{"formula": "aqueous conversion of [TiCl2(OH)(H2O)3] (octahedral, doublet) to [TiCl2(OH)(H2O)2] (trigonal bipyramidal, doublet)", "case": "balanced by liquid water", "xc": "LC-ωPBE-D3(BJ)/SMD//B3LYP-D4 with no outer waters", "remark": "not checked against measurements", "standard Gibbs free energy change at 25 °C [kJ/mol]": 10.3}
{"formula": "amorphous In-Ga-O with In:Ga = 1:5", "case": "In atom (bonded to 4 O; to 5 O without the defect; 3.84 Å from the defect) at an O vacancy with two H 3.9 and 4.1 Å away (charge 0; as two H on metals; the missing O was bonded to 3 Ga; the metals nearest to the vacant site are Ga at 2.1 Å, Ga at 2.1 Å, Ga at 2.8 Å, Ga at 2.9 Å and Ga at 2.9 Å)", "xc": "r2SCAN meta-GGA", "remark": "such values missed their lab check, which had only other elements; a learned potential made the glass; includes a lasting rearrangement of the glass", "indium-115 quadrupolar coupling C_Q [MHz]": -90, "asymmetry parameter η of the electric field gradient tensor": 0.80}
{"formula": "reaction SiI3N(C(CH3)(NCH3))(CH3)* ⟶ SiI2N(C(CH3)(NCH3))(CH3)* + I* on a NiSi(010) slab terminated by Ni and Si (cell axes ordered b < a < c)", "xc": "harmonic transition-state theory on RPBE//rev-vdW-DF2", "remark": "may include a sideways shift of the top layer, which this method favours", "log10 of the reactive sticking coefficient at 300 °C": -12.0}
{"formula": "reaction (CH3)2NNH2* → N(CH3)2* + NH2* on Ir(111) precovered with 1.9 (MeCp) per nm²", "case": "1.61 nm² cell", "xc": "harmonic transition-state theory on optB88-vdW//rev-vdW-DF2", "remark": "the same calculation in rev-vdW-DF2 missed its lab check on clean surfaces' barriers; may be too fast, as any rise to the separated fragments isn't counted", "log10 of the rate constant of the forward reaction in s⁻¹ at 200 °C": 9.5, "log10 of the rate constant of the forward reaction in s⁻¹ at 300 °C": 10.0, "log10 of the rate constant of the forward reaction in s⁻¹ at 400 °C": 10.3}
{"formula": "H2 on CH2CHCH2-precovered Ru(0001) (2.9 CH2CHCH2/nm²)", "case": "1.02 nm² cell", "xc": "r2SCAN+rVV10//rev-vdW-DF2", "remark": "the same calculation in rev-vdW-DF2 missed its lab check on clean surfaces", "adsorbate binding energy (negative = attractive) [eV]": -0.59}
{"formula": "the reaction H2O2* → OOH* + H* on Mo(110) precovered with 1.7 PhEt per nm²", "case": "1.75 nm² cell, PhEt: ethylbenzene", "xc": "rev-vdW-DF2", "remark": "this method missed its lab check on clean surfaces' barriers; the search may have missed a lower arrangement of the layer; only an estimate, as no saddle converged; a reactant or product has no intact minimum; the clean surface's cell may differ in width; the clean surface's value is doubtful", "ΔE_a,app (covered − clean), with gas-phase reference states [eV]": 0.15}
{"formula": "MeNH2 adsorbed on bare monoclinic HfO2(-111)", "case": "coverage 0.76 per nm², intact", "xc": "r2SCAN+rVV10", "energy cost of deforming the surface to its adsorbed geometry [eV]": 0.31, "adsorbate preparation energy [eV]": 0.03, "interaction energy (E_int) of the distorted fragments, adsorbate and surface [eV]": -1.95, "nonlocal correlation contribution to the adsorption energy (dispersion) [eV]": -0.26}
{"formula": "gaseous Rh(CO)(NH3)", "case": "name: ammine(carbonyl)rhodium", "xc": "binary-encounter-Bethe (BEB) theory on G0W0 levels//ωB97X-D3(BJ)", "remark": "not checked against measurements", "electron-impact TICS at 50 eV [Å²]": 13.8, "electron-impact TICS at 70 eV [Å²]": 14.5, "electron-impact TICS at 100 eV [Å²]": 14.2, "electron-impact TICS at 200 eV [Å²]": 11.6, "electron-impact TICS at 500 eV [Å²]": 6.99, "electron-impact TICS at 1000 eV [Å²]": 4.28}